With DFT (r2SCAN), we obtain for orthorhombic As1 C4 Hf6 (No. 63) a volume of 14.5 Å³/atom.